Relaxed structures from a DFT study of interstitial H near the interface of SiO2 on the polar faces of GaN

They can include metastable forms and reference structures, such as a clean host or a free molecule. Learned potentials proposed many of the starting structures, and made any amorphous part.

A periodic cell (Ga79H7N75O73Si33, charge -1), relaxed in r2SCAN:
267
Lattice="11.4786 0 0 -0.4415 11.4701 0 0.483 -0.349 25.1699" pbc="T T T"
N 2.282 8.882 0.423
N 8.443 7.239 0.498
N 4.577 11.145 0.586
N 9.361 4.217 0.684
N 6.231 4.917 0.729
N 3.203 5.768 0.704
N 0.097 6.514 0.702
N 5.394 8.044 0.674
N 1.871 0.497 0.834
N 0.992 3.506 0.834
N 10.693 9.599 0.81
N 7.705 10.384 0.818
N 10.296 1.223 0.89
N 7.178 1.959 0.877
N 4.091 2.76 0.949
Ga 10.236 7.772 1.246
Ga 4.054 9.38 1.209
Ga 3.704 0.919 1.337
Ga 7.996 5.468 1.26
Ga 1.859 7.095 1.256
Ga 7.181 8.582 1.317
Ga 1.01 10.125 1.313
Ga 6.742 0.146 1.369
Ga 8.957 2.467 1.424
Ga 2.744 4.033 1.432
Ga 11.102 4.774 1.353
Ga 4.979 6.236 1.365
Ga 0.546 1.742 1.487
Ga 5.862 3.222 1.512
Ga 9.435 10.923 1.479
N 8.039 5.535 3.243
N 1.877 7.084 3.232
N 10.231 7.814 3.228
N 4.071 9.354 3.205
N 6.733 0.159 3.324
N 3.664 0.93 3.312
N 11.126 4.763 3.304
N 4.965 6.293 3.301
N 7.169 8.574 3.264
N 1.004 10.107 3.267
N 0.565 1.72 3.402
N 8.931 2.479 3.37
N 5.851 3.231 3.421
N 2.748 4.018 3.36
N 9.397 10.884 3.397
Ga 1.896 0.418 3.949
Ga 3.194 5.814 3.949
Ga 0.1 6.562 3.898
Ga 8.488 7.301 3.931
Ga 5.394 8.087 3.918
Ga 2.329 8.849 3.926
Ga 10.722 9.579 3.938
Ga 4.526 11.117 3.95
Ga 10.269 1.211 4.008
Ga 7.171 1.939 3.999
Ga 4.067 2.719 3.994
Ga 0.978 3.517 3.993
Ga 9.357 4.281 3.958
Ga 6.297 5.037 3.976
Ga 7.614 10.354 3.96
N 1.883 0.425 5.892
N 10.267 1.208 5.942
N 7.156 1.955 5.929
N 4.066 2.734 5.937
N 0.977 3.508 5.918
N 9.356 4.29 5.902
N 6.286 5.045 5.917
N 3.205 5.81 5.891
N 0.107 6.564 5.858
N 8.488 7.319 5.886
N 5.407 8.087 5.884
N 2.333 8.856 5.881
N 10.729 9.598 5.882
N 7.611 10.363 5.906
N 4.528 11.127 5.908
Ga 3.637 0.934 6.548
Ga 0.577 1.711 6.547
Ga 8.922 2.496 6.527
Ga 2.736 4.035 6.547
Ga 11.132 4.786 6.542
Ga 1.87 7.072 6.528
Ga 10.256 7.828 6.539
Ga 9.392 10.865 6.526
Ga 6.737 0.169 6.565
Ga 5.846 3.259 6.557
Ga 8.037 5.553 6.592
Ga 4.964 6.311 6.576
Ga 7.17 8.587 6.567
Ga 4.092 9.347 6.568
Ga 1.004 10.123 6.552
N 8.905 2.499 8.445
N 6.745 0.183 8.517
N 3.637 0.945 8.493
N 0.591 1.702 8.49
N 5.841 3.274 8.499
N 2.715 4.049 8.475
N 11.131 4.774 8.477
N 8.022 5.556 8.543
N 4.968 6.308 8.536
N 1.875 7.074 8.459
N 10.248 7.846 8.475
N 7.175 8.6 8.522
N 4.106 9.351 8.535
N 1.018 10.139 8.504
N 9.404 10.868 8.459
Ga 10.251 1.222 9.001
Ga 7.158 1.991 9.138
Ga 4.045 2.773 9.058
Ga 9.364 4.264 9.13
Ga 0.101 6.575 9.113
Ga 2.307 8.832 9.137
Ga 4.53 11.167 9.125
Ga 1.898 0.435 9.207
Ga 0.968 3.497 9.157
Ga 3.186 5.811 9.184
Ga 8.505 7.335 9.21
Ga 5.44 8.065 9.208
Ga 10.737 9.61 9.159
Ga 7.657 10.381 9.16
Ga 6.265 5.033 9.253
N 10.217 1.256 10.876
N 3.999 2.809 10.937
N 9.35 4.241 11.044
N 0.093 6.59 10.998
N 7.123 1.996 11.088
N 0.92 3.448 11.123
N 3.183 5.807 11.102
N 8.489 7.337 11.148
N 2.335 8.83 11.075
N 10.796 9.636 11.099
N 7.721 10.413 11.107
N 4.522 11.183 11.106
N 5.445 8.087 11.221
N 1.936 0.454 11.259
N 6.232 5.01 11.273
Ga 4.085 9.373 11.477
Ga 0.439 1.623 11.649
Ga 9.533 10.97 11.627
Ga 6.787 0.197 11.705
Ga 3.745 1.097 11.728
Ga 8.919 2.473 11.687
Ga 5.723 3.17 11.724
Ga 11.114 4.821 11.651
Ga 2.693 4.03 11.774
Ga 8.067 5.525 11.771
Ga 1.821 7.033 11.818
Ga 10.298 7.836 11.838
Ga 7.248 8.648 11.868
Ga 1.06 10.086 11.88
Ga 4.883 6.297 11.951
O 10.967 0.312 13.149
O 4.868 2.066 13.196
H 2.695 3.936 13.295
H 1.723 6.993 13.333
O 8.993 2.006 13.447
O 11.128 5.166 13.421
H 10.333 7.99 13.36
O 6.645 -0.075 13.458
O 8.434 5.32 13.517
O 1.497 9.79 13.618
O 7.282 8.962 13.664
O 4.774 6.315 13.783
Si 9.854 0.898 14.243
Si 9.822 5.311 14.329
Si 7.046 10.39 14.388
O 8.501 11.098 14.718
Si 4.936 2.431 14.802
O 6.1 3.584 14.887
O 3.196 8.077 14.905
Si 2.391 9.482 14.904
O 3.546 10.636 14.93
Si 3.919 6.644 15.114
O 3.473 2.939 15.279
O 2.765 5.496 15.345
O 9.827 6.63 15.314
O 9.85 4.062 15.352
O 10.64 1.553 15.498
O 6.1 10.28 15.719
O 5.359 1.207 15.761
O 0.908 3.499 15.778
Si 2.442 4.016 15.92
O 7.474 5.712 16.036
Si 4.711 11.081 15.968
Si 10.854 3.057 16.083
Si 6.829 4.212 16.2
O 1.534 9.536 16.266
Si 8.665 6.792 16.41
O 4.805 6.738 16.518
O 8.294 8.379 16.602
O 7.841 3.123 16.836
O 10.513 9.85 16.865
O 5.637 4.395 17.294
O 2.679 4.054 17.5
Si 9.036 9.545 17.466
Si 0.514 9.568 17.486
O 4.174 10.771 17.466
O 10.349 3.071 17.648
O 8.097 10.853 17.694
Si 5.297 5.888 17.832
O 9.18 6.354 17.889
Si 8.79 3.053 18.155
O 0.548 8.155 18.308
O 0.95 10.777 18.499
O 6.636 6.369 18.668
Si 2.771 4.829 18.89
O 4.089 5.78 18.905
Si 4.827 -0.234 19
Si 7.973 0.171 19.015
O 8.502 1.689 18.958
O 9.381 9.078 18.991
O 6.384 0.133 19.143
O 8.359 4.275 19.15
O 1.474 5.763 19.137
Si 8.161 5.888 19.061
O 3.988 1.131 19.271
Si 0.997 7.244 19.573
O 2.883 3.627 19.948
Si 1.172 -0.178 20.026
O 3.952 10.008 19.991
O 1.644 1.35 20.287
Si 3.115 2.07 20.273
O 2.264 7.964 20.273
Si 9.437 10.011 20.323
O 8.098 10.904 20.352
O 10.651 11.078 20.383
O 8.605 6.564 20.46
O 11.244 7.028 20.628
Si 2.82 9.329 20.939
O 1.596 10.381 21.041
Si 9.792 7.295 21.283
O 9.565 8.89 21.463
O 3.948 2.185 21.651
O 5.335 0.04 22.318
O 3.226 8.937 22.47
Si 4.825 1.481 22.789
O 9.664 6.731 22.826
O 5.732 8.973 23.387
O 6.042 2.249 23.548
O 4.899 4.474 23.5
O 11.061 4.59 23.528
O 2.313 5.075 23.544
O 1.092 7.674 23.502
O 9.763 2.244 23.602
O 8.348 4.42 23.611
O 6.972 6.583 23.644
O 1.111 1.217 23.714
O 7.777 -0.229 23.779
O 4.277 6.922 23.784
Si 2.263 8.724 23.777
O 8.332 8.657 23.791
Ga 5.591 10.711 23.767
O 9.904 10.678 23.799
O 3.691 1.05 23.937
Ga 0.741 5.92 23.914
Si 8.527 7.072 23.927
O 1.623 10.227 23.859
Si 9.777 3.784 24.031
Ga 6.59 4.018 23.952
Ga 10.846 0.916 24.089
Si 3.763 5.402 24.079
Si 5.73 7.576 24.074
Si 2.299 0.304 24.246
Si 8.438 10.19 24.217
H 7.633 1.579 25.021
H 1.486 3.107 24.98
H 11.124 9.369 24.963
H 4.647 2.439 25.104

A periodic cell (Ga79H7N75O73Si33, charge -1), relaxed in r2SCAN:
267
Lattice="11.4786 0 0 -0.4415 11.4701 0 0.483 -0.349 25.1699" pbc="T T T"
N 2.302 8.887 0.424
N 8.461 7.245 0.5
N 4.601 11.152 0.591
N 9.383 4.221 0.682
N 6.252 4.921 0.727
N 3.225 5.773 0.7
N 0.118 6.517 0.703
N 5.414 8.054 0.673
N 1.894 0.502 0.84
N 1.017 3.509 0.834
N 10.715 9.607 0.814
N 7.727 10.393 0.823
N 10.32 1.227 0.888
N 7.203 1.961 0.876
N 4.116 2.762 0.949
Ga 10.258 7.778 1.245
Ga 4.077 9.388 1.214
Ga 3.727 0.923 1.343
Ga 8.018 5.472 1.258
Ga 1.882 7.1 1.254
Ga 7.201 8.59 1.321
Ga 1.034 10.13 1.317
Ga 6.765 0.152 1.38
Ga 8.981 2.47 1.424
Ga 2.77 4.037 1.428
Ga 11.125 4.776 1.351
Ga 5.001 6.244 1.36
Ga 0.568 1.745 1.49
Ga 5.889 3.223 1.508
Ga 9.456 10.931 1.485
N 8.066 5.538 3.238
N 1.908 7.091 3.227
N 10.26 7.823 3.226
N 4.103 9.358 3.211
N 6.765 0.162 3.336
N 3.693 0.931 3.317
N 11.157 4.765 3.302
N 4.992 6.302 3.295
N 7.199 8.58 3.266
N 1.037 10.113 3.271
N 0.592 1.72 3.404
N 8.961 2.48 3.369
N 5.884 3.227 3.416
N 2.781 4.023 3.356
N 9.423 10.894 3.403
Ga 3.223 5.82 3.943
Ga 0.13 6.568 3.888
Ga 8.517 7.304 3.928
Ga 5.428 8.091 3.925
Ga 2.361 8.852 3.929
Ga 10.751 9.592 3.934
Ga 1.925 0.423 3.955
Ga 10.296 1.218 4.021
Ga 7.207 1.943 4.011
Ga 4.101 2.722 3.99
Ga 1.013 3.516 3.986
Ga 9.384 4.281 3.952
Ga 6.318 5.037 3.962
Ga 7.646 10.354 3.975
Ga 4.559 11.119 3.958
N 0.143 6.573 5.843
N 1.92 0.431 5.902
N 7.203 1.957 5.944
N 4.106 2.733 5.932
N 1.023 3.502 5.908
N 9.387 4.288 5.891
N 6.298 5.038 5.893
N 3.237 5.819 5.885
N 8.526 7.317 5.879
N 5.452 8.09 5.893
N 2.372 8.86 5.887
N 10.767 9.625 5.874
N 7.654 10.358 5.925
N 4.57 11.127 5.917
N 10.302 1.22 5.959
Ga 3.68 0.937 6.542
Ga 2.782 4.04 6.531
Ga 11.168 4.785 6.505
Ga 1.902 7.075 6.532
Ga 10.296 7.849 6.512
Ga 1.044 10.126 6.549
Ga 9.428 10.88 6.543
Ga 6.783 0.17 6.578
Ga 0.611 1.715 6.559
Ga 8.965 2.51 6.568
Ga 5.884 3.256 6.557
Ga 8.05 5.543 6.56
Ga 4.998 6.314 6.573
Ga 7.221 8.576 6.596
Ga 4.136 9.346 6.578
N 11.202 4.749 8.418
N 10.32 7.928 8.429
N 6.803 0.176 8.53
N 3.687 0.945 8.489
N 0.637 1.703 8.523
N 8.962 2.531 8.493
N 5.875 3.249 8.502
N 2.782 4.057 8.46
N 7.96 5.508 8.475
N 4.99 6.317 8.533
N 1.899 7.075 8.463
N 4.157 9.346 8.548
N 1.074 10.149 8.513
N 9.44 10.902 8.488
N 7.257 8.561 8.558
Ga 10.281 1.246 9.053
Ga 4.088 2.768 9.054
Ga 1.032 3.531 9.098
Ga 0.087 6.555 9.083
Ga 2.352 8.822 9.143
Ga 10.783 9.653 9.128
Ga 4.583 11.169 9.121
Ga 1.963 0.431 9.186
Ga 7.216 1.993 9.154
Ga 9.412 4.369 9.175
Ga 6.265 5.018 9.232
Ga 3.219 5.827 9.176
Ga 8.618 7.211 9.217
Ga 5.507 8.058 9.217
Ga 7.701 10.355 9.185
H 9.803 6.087 9.834
N 4.036 2.812 10.937
N 10.306 1.222 10.964
N 0.247 6.603 11.012
N 7.165 1.983 11.111
N 0.985 3.531 11.078
N 9.387 4.179 11.114
N 3.255 5.825 11.097
N 2.386 8.855 11.09
N 10.823 9.597 11.127
N 7.746 10.412 11.131
N 4.56 11.198 11.093
N 5.489 8.097 11.244
N 1.98 0.455 11.279
N 6.266 5.01 11.269
N 8.483 7.362 11.284
Ga 0.564 1.722 11.458
Ga 10.324 7.776 11.455
Ga 4.14 9.394 11.471
Ga 11.137 4.846 11.65
Ga 6.815 0.194 11.735
Ga 3.798 1.103 11.741
Ga 5.767 3.169 11.718
Ga 9.537 10.93 11.716
Ga 8.961 2.43 11.758
Ga 2.761 4.063 11.763
Ga 8.094 5.485 11.799
Ga 1.936 7.059 11.849
Ga 7.252 8.683 11.947
Ga 1.092 10.082 11.899
Ga 4.938 6.309 11.968
O 4.88 2.049 13.196
O 10.713 -0.066 13.345
H 2.712 3.951 13.283
O 11.046 5.391 13.377
H 1.843 6.966 13.359
O 8.931 1.884 13.488
O 6.113 11.276 13.458
O 8.361 5.233 13.556
O 1.405 9.676 13.636
O 7.346 8.959 13.746
O 4.765 6.355 13.802
Si 9.735 0.772 14.348
Si 9.765 5.336 14.331
Si 6.946 10.348 14.479
Si 4.926 2.405 14.805
O 6.078 3.565 14.898
Si 2.31 9.454 14.935
O 3.404 10.666 14.949
O 3.167 8.08 14.989
O 8.267 11.158 15.004
Si 3.904 6.642 15.142
O 3.464 2.913 15.278
O 9.903 4.071 15.316
O 9.727 6.685 15.273
O 2.765 5.472 15.35
O 10.618 1.521 15.494
O 5.916 10.162 15.733
O 5.34 1.168 15.752
O 0.913 3.457 15.76
Si 2.438 3.991 15.926
O 7.427 5.71 16.044
Si 4.594 11.059 15.983
Si 10.853 3.023 16.063
Si 6.806 4.2 16.207
O 1.438 9.521 16.283
Si 8.595 6.813 16.41
O 4.786 6.709 16.548
O 8.207 8.388 16.625
O 7.849 3.13 16.817
O 10.427 9.864 16.89
O 5.623 4.363 17.314
O 2.66 4.03 17.509
Si 0.43 9.582 17.51
Si 8.948 9.556 17.486
O 4.073 10.795 17.491
O 10.342 3.056 17.628
O 7.987 10.84 17.73
Si 5.277 5.855 17.859
O 9.149 6.362 17.871
Si 8.786 3.043 18.144
O 0.479 8.175 18.338
O 0.876 10.798 18.511
O 6.617 6.34 18.689
Si 2.73 4.815 18.897
O 4.069 5.737 18.931
Si 4.758 -0.201 19.015
Si 7.903 0.185 19.044
O 8.476 1.688 18.955
O 9.304 9.085 19.008
O 8.369 4.269 19.139
O 1.441 5.774 19.101
Si 8.154 5.879 19.06
O 6.312 0.18 19.161
O 3.916 1.162 19.273
Si 0.971 7.247 19.573
O 2.786 3.626 19.975
O 3.895 10.043 20.008
Si 1.109 -0.188 20.052
Si 3.057 2.076 20.306
O 2.26 7.949 20.252
Si 9.37 10.017 20.34
O 1.601 1.327 20.353
O 8.03 10.912 20.379
O 10.583 11.088 20.397
O 8.606 6.551 20.457
O 11.238 7.029 20.648
Si 2.778 9.32 20.937
O 1.515 10.327 21.042
Si 9.78 7.295 21.288
O 9.53 8.887 21.467
O 3.935 2.196 21.657
O 5.346 0.054 22.316
O 3.215 8.932 22.458
Si 4.831 1.494 22.786
O 9.664 6.734 22.83
O 5.734 8.985 23.384
O 6.051 2.26 23.539
O 4.919 4.49 23.49
O 11.076 4.598 23.523
O 2.33 5.084 23.54
O 1.096 7.683 23.514
O 9.785 2.248 23.599
O 8.364 4.421 23.61
O 6.982 6.591 23.645
O 1.131 1.221 23.717
O 7.795 -0.223 23.779
O 4.289 6.934 23.784
Si 2.273 8.728 23.782
O 8.336 8.664 23.802
Ga 5.607 10.725 23.765
O 9.921 10.681 23.798
O 3.708 1.057 23.942
Ga 6.605 4.026 23.95
Ga 0.757 5.924 23.915
Si 8.535 7.08 23.934
O 1.643 10.234 23.863
Si 9.796 3.787 24.029
Ga 10.866 0.919 24.089
Si 3.781 5.411 24.075
Si 5.743 7.589 24.074
Si 8.455 10.198 24.223
Si 2.318 0.31 24.253
H 7.661 1.575 25.02
H 1.509 3.106 24.98
H 11.145 9.379 24.967
H 4.672 2.436 25.104

A periodic cell (Ga79H7N75O73Si33, charge -1), relaxed in r2SCAN:
267
Lattice="11.4786 0 0 -0.4415 11.4701 0 0.483 -0.349 25.1699" pbc="T T T"
N 2.256 8.849 0.392
N 8.419 7.204 0.468
N 5.368 8 0.644
N 4.543 11.107 0.568
N 9.331 4.184 0.66
N 6.206 4.877 0.715
N 3.18 5.729 0.678
N 0.07 6.478 0.673
N 1.834 0.456 0.805
N 0.962 3.471 0.81
N 10.659 9.561 0.783
N 7.665 10.346 0.793
N 10.26 1.195 0.873
N 7.141 1.923 0.864
N 4.059 2.725 0.945
Ga 7.967 5.434 1.242
Ga 1.833 7.055 1.227
Ga 10.204 7.732 1.219
Ga 4.027 9.338 1.184
Ga 3.665 0.881 1.317
Ga 11.071 4.735 1.332
Ga 4.95 6.196 1.348
Ga 7.149 8.54 1.287
Ga 0.977 10.086 1.284
Ga 6.706 0.111 1.356
Ga 8.917 2.436 1.406
Ga 2.71 3.997 1.419
Ga 9.398 10.888 1.45
Ga 0.514 1.706 1.462
Ga 5.829 3.184 1.509
N 7.993 5.48 3.226
N 1.838 7.027 3.203
N 10.184 7.759 3.198
N 7.12 8.52 3.229
N 4.032 9.303 3.177
N 0.96 10.061 3.238
N 6.68 0.116 3.307
N 3.617 0.882 3.291
N 8.878 2.436 3.349
N 2.702 3.966 3.348
N 11.079 4.706 3.284
N 4.924 6.24 3.285
N 0.522 1.675 3.373
N 5.805 3.182 3.42
N 9.343 10.839 3.369
Ga 1.848 0.376 3.927
Ga 3.154 5.757 3.936
Ga 0.058 6.505 3.865
Ga 8.433 7.247 3.901
Ga 5.348 8.033 3.902
Ga 2.288 8.795 3.886
Ga 10.67 9.528 3.893
Ga 7.553 10.297 3.925
Ga 4.474 11.067 3.934
Ga 10.223 1.174 3.97
Ga 7.127 1.889 3.999
Ga 4.02 2.665 3.99
Ga 0.934 3.464 3.985
Ga 9.308 4.229 3.953
Ga 6.251 4.986 3.977
N 0.055 6.491 5.822
N 2.281 8.788 5.833
N 10.656 9.537 5.834
N 1.821 0.38 5.869
N 10.211 1.168 5.895
N 7.106 1.893 5.935
N 4.009 2.667 5.936
N 0.923 3.44 5.914
N 9.295 4.223 5.903
N 6.229 4.981 5.922
N 3.158 5.736 5.879
N 8.41 7.248 5.851
N 5.346 8.02 5.867
N 7.521 10.287 5.864
N 4.458 11.066 5.892
Ga 9.298 10.832 6.423
Ga 8.876 2.424 6.549
Ga 11.075 4.714 6.529
Ga 1.823 7.007 6.486
Ga 10.182 7.746 6.458
Ga 4.032 9.281 6.549
Ga 0.952 10.062 6.47
Ga 6.666 0.102 6.554
Ga 3.572 0.867 6.554
Ga 0.503 1.645 6.556
Ga 5.786 3.193 6.561
Ga 2.68 3.965 6.553
Ga 7.979 5.49 6.596
Ga 4.908 6.252 6.585
Ga 7.103 8.512 6.564
N 9.264 10.839 8.321
N 1.828 6.997 8.408
N 10.156 7.743 8.386
N 0.937 10.063 8.402
N 6.659 0.103 8.506
N 3.553 0.859 8.508
N 0.495 1.624 8.511
N 8.864 2.407 8.481
N 5.769 3.198 8.508
N 2.648 3.964 8.49
N 11.064 4.697 8.466
N 7.096 8.5 8.531
N 4.024 9.273 8.507
N 7.96 5.483 8.557
N 4.904 6.248 8.551
Ga 10.604 9.56 8.867
Ga 0.048 6.521 9.019
Ga 10.177 1.087 9.083
Ga 7.095 1.909 9.133
Ga 3.976 2.685 9.079
Ga 9.298 4.188 9.134
Ga 2.215 8.77 9.093
Ga 7.582 10.295 9.119
Ga 4.453 11.061 9.131
Ga 1.786 0.325 9.194
Ga 0.892 3.421 9.175
Ga 3.123 5.736 9.178
Ga 8.451 7.26 9.238
Ga 6.195 4.96 9.258
Ga 5.338 8.02 9.259
H 10.475 9.716 10.383
N 0.081 6.537 10.887
N 10.179 0.977 10.998
N 3.927 2.693 10.982
N 2.183 8.763 10.993
N 7.085 1.905 11.071
N 9.289 4.143 11.064
N 3.136 5.715 11.109
N 7.662 10.274 11.051
N 4.456 11.074 11.12
N 1.809 0.3 11.214
N 0.83 3.398 11.16
N 8.468 7.242 11.224
N 6.162 4.924 11.267
N 5.314 8.061 11.291
Ga 3.6 0.931 11.574
Ga 11.03 4.809 11.584
Ga 6.737 0.096 11.654
Ga 8.89 2.328 11.68
Ga 1.786 6.982 11.734
Ga 3.858 9.33 11.701
Ga 9.49 10.62 11.703
Ga 0.396 1.556 11.769
Ga 5.683 3.072 11.765
Ga 2.631 3.944 11.802
Ga 7.977 5.406 11.809
Ga 7.16 8.568 11.889
Ga 4.836 6.236 11.953
Ga 10.307 7.602 11.958
Ga 1.003 9.955 12.067
N 10.718 9.382 12.497
O 10.656 5.93 13.116
O 5.024 2.198 13.298
H 2.604 3.871 13.33
H 1.674 7.04 13.268
O 6.766 -0.034 13.428
O 2.429 9.84 13.353
O 11.464 0.95 13.457
O 9.109 2.204 13.469
O 8.196 5.288 13.608
O 7.417 9.014 13.655
O 4.811 6.335 13.79
Si 10.056 1.156 14.253
Si 9.61 5.562 14.31
Si 7.284 10.495 14.306
O 8.791 11.194 14.388
Si 5.079 2.525 14.883
Si 2.737 9.541 14.945
O 6.136 3.759 15.042
O 3.295 8.051 15.087
O 10.159 4.336 15.179
Si 4.015 6.609 15.161
O 3.891 10.621 15.197
O 2.846 5.479 15.344
O 9.643 6.89 15.259
O 3.588 2.926 15.392
O 10.452 1.767 15.711
O 6.503 10.487 15.744
O 5.597 1.324 15.835
O 1.025 3.493 15.802
Si 2.548 4.016 15.972
O 1.519 9.704 16.009
Si 10.928 3.266 16.102
Si 5.091 11.199 16.095
O 7.484 5.862 16.155
Si 6.9 4.337 16.332
Si 8.622 7 16.491
O 4.907 6.689 16.553
O 8.287 8.579 16.729
O 8.026 3.311 16.863
O 10.576 9.963 16.888
Si 0.628 9.66 17.361
O 2.767 4.151 17.549
O 5.793 4.446 17.521
Si 9.117 9.708 17.559
O 4.663 10.863 17.616
O 10.477 3.468 17.666
O 8.235 11.047 17.825
Si 5.392 5.964 17.937
O 9.241 6.53 17.917
Si 8.945 3.279 18.207
O 0.693 8.225 18.161
O 1.146 10.819 18.4
O 6.707 6.542 18.745
Si 2.862 4.934 18.933
O 8.756 1.899 19.012
O 4.161 5.911 18.977
Si 5.111 -0.114 19.148
Si 8.239 6.069 19.114
O 9.484 9.202 19.062
Si 8.193 0.396 19.162
O 8.443 4.461 19.213
O 1.563 5.87 19.164
O 4.16 1.197 19.314
O 6.615 0.396 19.421
Si 1.091 7.379 19.504
Si 1.377 -0.079 19.914
O 3.041 3.735 19.983
O 1.751 1.483 20.107
O 4.207 10.066 20.05
O 2.34 8.153 20.176
Si 3.233 2.159 20.25
O 10.887 11.133 20.337
Si 9.628 10.135 20.386
O 8.684 6.759 20.497
O 8.358 11.119 20.474
O 11.329 7.186 20.562
Si 2.981 9.44 20.922
O 1.857 10.601 20.979
Si 9.913 7.426 21.309
O 9.741 9.021 21.535
O 3.958 2.213 21.687
O 5.316 0.033 22.326
O 3.251 8.95 22.456
Si 4.814 1.471 22.812
O 9.741 6.779 22.824
O 1.114 7.631 23.444
O 5.727 8.943 23.368
O 4.895 4.451 23.474
O 11.045 4.559 23.504
O 2.3 5.034 23.517
O 6.032 2.223 23.58
O 9.73 2.224 23.573
O 8.339 4.423 23.583
O 6.975 6.562 23.601
O 1.08 1.187 23.688
O 4.264 6.889 23.749
Si 2.261 8.701 23.739
O 7.749 -0.254 23.758
O 8.319 8.634 23.752
O 1.592 10.195 23.814
Ga 5.566 10.676 23.763
O 9.876 10.663 23.799
O 3.661 1.026 23.933
Ga 6.582 3.999 23.945
Ga 0.73 5.887 23.888
Si 8.534 7.05 23.889
Si 9.758 3.762 24.008
Si 5.721 7.539 24.043
Ga 10.815 0.902 24.076
Si 3.75 5.368 24.052
Si 2.266 0.271 24.218
Si 8.409 10.165 24.196
H 11.088 9.333 24.936
H 7.583 1.548 25.009
H 1.461 3.076 24.957
H 4.625 2.413 25.101
